Simulation summary

The (010) surface of SrLaAuSTe2 (Cmcm) (7.2 Å film) was studied in HSE06 hybrid DFT, where its calculated band gap equals 1.60 eV.
Sb substituting for Bi in CsLiTlBi (R3m) (1 in 8) was studied in GW (G0W0 from PBEsol), where its calculated widest gap near the Fermi level equals 0.698 eV and its calculated gap between filled and empty levels equals 0.698 eV.
epsilon-TaN (P-62m, No. 189) was studied in GGA-PBEsol, where its density of states within about 0.4 eV of the Fermi level equals 0.116 states/eV per atom.
A (001) film of CeTeCl (thickness of about 8 Å, with substitution of the outermost Te by O) was studied in HSE06 hybrid DFT (remark: doubtful), where its electron affinity equals 2.50 eV.
Within WC, a Bi substitutional on Ru (Bi_Ru) in Al3Ru2 (I4/mmm, No. 139) (site fraction 1/10) (remark: doubtful: the average over energy may be far from the value at the Fermi level itself, and can even change the other way) is found to have a density of states within about 0.4 eV of the Fermi level of 0.304 states/eV per atom.
Within GGA-PBEsol, RuTa2 (I4/mmm, No. 139) is found to have a density of states within about 0.2 eV of the Fermi level of 0.862 states/eV per atom and a mean Fermi velocity of 3.971 10⁵ m/s.
Within PET-MAD-S 1.6 (machine-learned potential), SnAg2SeTe2 (Cmc21, No. 36) is found to have a bulk modulus of 42 GPa.
A sheet of InPtF6 (C2/m, No. 12) (1-layer-thick film) was studied in HSE06+D3(BJ) (remark: doubtful: the average over energy may be far from the value at the Fermi level itself, and can even change the other way), where its density of states within about 0.2 eV of the Fermi level equals 0.550 states/eV per atom.
Within GGA-PBEsol, the Mg3Ba4(101) surface (I4/mmm, No. 139) (film 12.5 angstroms in thickness) is found to have a mean distance to the nearest neighbour of 3.508 Å, a distance between the film's outermost nuclei of 12.17 Å and a shortest distance between two atoms of 3.139 Å.
the ZnY6Se5(010) surface (C2/m, No. 12) (film 12.1 angstroms in thickness) was studied in vdW-DF2, where its calculated band gap equals 0.00 eV.
Within PET-OMat-S (machine-learned potential), a neutral Rh antisite on the Sb site (Rh_Sb) in InRh2Nb2Sb (I-42d, No. 122) (supercell size: 24 atoms, reference: pure elements) is found to have a defect formation energy of 3.11 eV.
ZnCd2Mg2S3Se2 (Cm, No. 8) was studied in GGA-PBEsol, where its energy of mixing from Cd4ZnS3Se2 and Mg4ZnS3Se2 in the Cm structure equals 2.638 meV/atom.
Within HSE06 hybrid DFT, FeMnV6Zr (Cm, No. 8) is found to have a calculated band gap of 0.00 eV.
Ba4Zn6TlGaSn8 (I-42m) was studied in PET-OMat-S (machine-learned potential), where its shear modulus (Hill average) equals 16.95 GPa, its Young's modulus (Hill average) equals 44.48 GPa, its highest zone-centre vibration of the computed cell equals 170.9 cm⁻¹, its energy of mixing from Ba2Zn3GaSn4 and Ba2Zn3TlSn4 in the P-4m2 structure equals -2.692 meV/atom, its Poisson's ratio (Hill average) equals 0.312 and its longitudinal speed of sound in a polycrystal equals 3.085 km/s.
Within r2SCAN meta-GGA, Ni3Au2In2 (R-3m) is found to have a lattice constant a of 4.340 Å, a lattice constant c of 20.23 Å, a density of 12.07 g/cm³, a mean distance to the nearest neighbour of 2.568 Å and a shortest distance between two atoms of 2.533 Å.
A Ga substitutional on Au (Ga_Au) in SnAuPt6 (P4/mmm, No. 123) (site fraction 1/4) was studied in r2SCAN meta-GGA, where its density of states within about 0.4 eV of the Fermi level equals 0.805 states/eV per atom.
Within BEEF-vdW, the Zn4CdSeTe4(100) surface (Imm2, No. 44) (film 4.3 angstroms in thickness) is found to have an electron affinity of 3.51 eV.
A Mn substitutional on Ir (Mn_Ir) (site 1 of 3) in Ir4TiLa2Ge3 (C222, No. 21) (site fraction 1/12) was studied in r2SCAN+rVV10, where its density of states within about 0.4 eV of the Fermi level equals 0.660 states/eV per atom, its spin polarisation near the Fermi level equals -2.42 %, its net spin moment of the cell equals 2.757 μB and its largest spin moment on one atom equals 3.412 μB.
Within r2SCAN meta-GGA, a P substitutional on Te (P_Te) (site 3 of 4) in Cd5MgS2Te4 (P3m1, No. 156) (site fraction 1/12) is found to have a lattice constant a of 4.422 Å, a lattice constant c of 21.86 Å, a mean distance from the doped site to its 4 nearest neighbours of 2.499 Å and a change in volume per atom of -1.961 %.
A Sb substitutional on Bi (Sb_Bi) in BiMoF6 (R-3, No. 148) (site fraction 1/4) was studied in mBEEF, where its net spin moment of the cell equals 12 μB and its largest spin moment on one atom equals 2.619 μB.
A Ga substitutional on Mn (Ga_Mn) (7-fold site) in MnSe (Pmm2, No. 25) (site fraction 1/12) was studied in r2SCAN meta-GGA, where its substitution energy equals 1.85 eV.
Within HISS, a neutral missing C atom (Va_C) (next to 3 Ti and 3 V) in V3TaTi4C4 (R3m, No. 160) (simulation box of 24 atoms) (remark: doubtful: the average over energy may be far from the value at the Fermi level itself, and can even change the other way) is found to have a density of states within about 0.4 eV of the Fermi level of 0.476 states/eV per atom.
the In2MgSr3(110) surface (P4/mmm, No. 123) (film 11.5 angstroms in thickness) was studied in HSE06 hybrid DFT, where its calculated band gap equals 0.00 eV.
IrTiO4 (I41md, No. 109) was studied in GGA-PBEsol (remark: without LO-TO splitting), where its top optical phonon equals 742 cm⁻¹.
Within DFT-LDA, ZrHf2N2O3 (Amm2, No. 38) (remark: doubtful: it includes the strain energy of another functional's geometry) is found to have an energy of formation of -3.20 eV per atom.
Within HSE06 hybrid DFT, Ba3SSe2 (C2/c, No. 15) is found to have a calculated widest gap near the Fermi level of 2.900 eV and a calculated gap between filled and empty levels of 2.900 eV.
Within r2SCAN meta-GGA, the (110) surface of V2MoCr (Fm-3m) (12.6 Å film) is found to have a surface energy of 2.98 J/m².
Within r2SCAN meta-GGA, a neutral missing Na atom (V_Na) (site 5 of 5) in NiNa4TeO6 (P-1, No. 2) (simulation box of 48 atoms) is found to have a net spin moment of the cell of 7 μB and a largest spin moment on one atom of 1.666 μB.
the Mo5Sc(100) surface (Cmmm, No. 65) (film 11.1 angstroms in thickness) was studied in r2SCAN+SOC, where its calculated band gap equals 0.00 eV.
Within HSE06 hybrid DFT, a Mo substitutional on Ti (Mo_Ti) in CsCl-type RuTi (site fraction 1/16) is found to have a density of states within about 0.4 eV of the Fermi level of 0.236 states/eV per atom.
A neutral N interstitial defect (N_i) in Al2Fe6B (P-62m, No. 189) (supercell size: 27 atoms, reference: pure elements) was studied in vdW-DF2 (remark: doubtful: it includes the strain energy of another functional's geometry), where its defect formation energy equals 1.21 eV.
the Zn2Cu3Mg(10-10) surface (P63/mmc, No. 194) (film 10.8 angstroms in thickness) was studied in r2SCAN meta-GGA, where its work function equals 4.27 eV.